Calculated properties

When rhombohedral Ge3Sb4Se9S3 in R3c is calculated with DFT-HSE06, the calculated band gap is 1.92 eV.